Calculated properties

polar orthorhombic (Pca21) HfO2 with Lu on 3.12% of the cation sites and Ta on 3.12% of the cation sites, stress-free, one quasi-random Hf30LuTaO64 cell, uniform polarization reversal through the tetragonal structure | LDA (remark: the same calculation in r2SCAN+rVV10 missed its lab check; real films switch at far lower fields) | intrinsic coercive field from the maximum slope of the switching path, forward: 18.6 MV/cm | backward intrinsic coercive field (maximum-slope estimate from the switching path): 18.7 MV/cm
Pca21-phase Hf0.5Zr0.5O2 with W on 12.5% and vacancies on 6.25% of the cation sites, the vacancies compensating the dopant charge, fully relaxed, one Zr14Hf12W4O64 SQS, uniform switching through the tetragonal P4_2/nmc structure | LDA (remark: the same calculation in r2SCAN+rVV10 missed its lab check; the polar phase is strongly distorted; the tetragonal structure is distorted; real films switch at far lower fields) | intrinsic coercive field from the maximum slope of the switching path, forward: 24.3 MV/cm | backward intrinsic coercive field (maximum-slope estimate from the switching path): 19.8 MV/cm
Pca21-phase HfO2 with Mo on 12.5% and vacancies on 6.25% of the cation sites, the vacancies compensating the dopant charge, stress-free cell, one SQS of composition Hf26Mo4O64, uniform +P to -P reversal, polar ↔ spacer layers | r2SCAN+rVV10 (remark: this method missed its lab check; real films switch at far lower fields) | intrinsic coercive field from the maximum slope of the switching path, forward: 11.9 MV/cm | backward intrinsic coercive field (maximum-slope estimate from the switching path): 6.7 MV/cm
Ce-doped polar orthorhombic ZrO2 (Pca2₁) with Ce on 9.38% of cation sites, zero pressure, single Zr29Ce3O64 SQS realization, uniform (no nucleation or domain walls) switching via Pbcm with through-plane O displacement past the cations | r2SCAN (remark: the same calculation in r2SCAN+rVV10 missed its lab check; real films switch at far lower fields) | intrinsic coercive field from the maximum slope of the switching path, forward: 14.0 MV/cm | backward intrinsic coercive field (maximum-slope estimate from the switching path): 13.9 MV/cm